Calculated properties

Task: estimate the mBEEF result for silicon substituting for aluminum (Si_Al) (next to 2 As and 2 P) in ordered In0.25Al0.75P0.5As0.5 (#115) (1 in every 12 substituted) (remark: doubtful).
Answer: net spin moment of the cell 0.471 μB and largest spin moment on one atom 0.056 μB

Q: What does PBEsol give for antimony substituting for cadmium (Sb_Cd) (site 1 of 2) in ordered Cd0.75Zn0.25Te (#121) (1 in every 12 substituted) (remark: doubtful)?
A: The net spin moment of the cell is 0.190 μB and the largest spin moment on one atom is 0.043 μB.

Task: estimate the r2SCAN+rVV10 result for manganese substituting for niobium (Mn_Nb) in niobium subcarbide (Nb2C) (#164) (1 in every 18 substituted) (remark: doubtful).
Answer: net spin moment of the cell 2.607 μB

Task: estimate the LDA result for the neutral hydrogen vacancy (V_H) (site 2 of 3) in LiH3NI (#4) (supercell size: 48 atoms).
Answer: net spin moment of the cell 0.999 μB and largest spin moment on one atom 0.551 μB

Task: estimate the r2SCAN result for nickel substituting for cobalt (Ni_Co) in double perovskite Pb2CoTeO6 (#12) (1 in every 4 substituted).
Answer: net spin moment of the cell 11 μB and largest spin moment on one atom 2.640 μB

Task: estimate the r2SCAN result for lanthanum substituting for gadolinium (La_Gd) (site 2 of 3) in monoclinic gadolinium(III) oxide (#12) (1 in every 12 substituted).
Answer: net spin moment of the cell 77 μB and largest spin moment on one atom 6.755 μB

Task: estimate the LDA result for cadmium substituting for indium (Cd_In) in InGaAlN3 (#9) (1 in every 6 substituted) (remark: doubtful: the moment doesn't fit the electron count, so bands are partly filled on this k-mesh).
Answer: net spin moment of the cell 0.783 μB and largest spin moment on one atom 0.158 μB

Task: estimate the LDA result for silver substituting for zinc (Ag_Zn) (site 1 of 2) in Zn2In2S5 (#160) (1 in every 8 substituted) (remark: doubtful).
Answer: net spin moment of the cell 0.000 μB and largest spin moment on one atom 0.000 μB

Q: What does PBEsol give for the neutral cadmium vacancy (V_Cd) in MgCdZn4S6 (#146) (supercell size: 48 atoms) (remark: doubtful: the moment doesn't fit the electron count, so bands are partly filled on this k-mesh)?
A: The net spin moment of the cell is 1.25 μB and the largest spin moment on one atom is 0.161 μB.

Task: estimate the PBEsol result for indium substituting for vanadium (In_V) in L12 VPd3 (1 in every 8 substituted) (remark: doubtful).
Answer: net spin moment of the cell 7.14 μB

Task: estimate the r2SCAN+D3(BJ) result for tin substituting for antimony (Sn_Sb) (site 2 of 2) in GeSbF5 (#1) (1 in every 4 substituted).
Answer: net spin moment of the cell 0.999 μB and largest spin moment on one atom 0.469 μB

Q: What does PBEsol+SOC give for Li substituting for Ge in rutile GeO2 (P42/mnm) (1 in 8) (remark: doubtful: the moment doesn't fit the electron count, so bands are partly filled on this k-mesh)?
A: The net spin moment of the cell is 2.655 μB, the largest spin moment on one atom is 0.289 μB and the largest orbital moment on one atom, in size is 0.004 μB.

Q: What does PBEsol give for bromine substituting for oxygen (Br_O) in Cs4RuO4 (#87) (1 in every 16 substituted) (remark: not the ground state; doubtful: the moment doesn't fit the electron count, so bands are partly filled on this k-mesh)?
A: The net spin moment of the cell is 7.261 μB and the largest spin moment on one atom is 1.058 μB.

Q: What does LDA give for ruthenium substituting for titanium (Ru_Ti) in tialite (aluminium titanate) (16.7% Ru-doped)?
A: The net spin moment of the cell is 2 μB and the largest spin moment on one atom is 1.323 μB.

Q: What does LDA give for rhodium substituting for silicon (Rh_Si) in chalcopyrite magnesium silicon phosphide (1 in every 10 substituted) (remark: doubtful)?
A: The net spin moment of the cell is 0.041 μB and the largest spin moment on one atom is 0.013 μB.

Q: What does TASK give for chromium substituting for silicon (Cr_Si) in thortveitite-type YDS (16.7% Cr-doped)?
A: The net spin moment of the cell is 2 μB and the largest spin moment on one atom is 1.976 μB.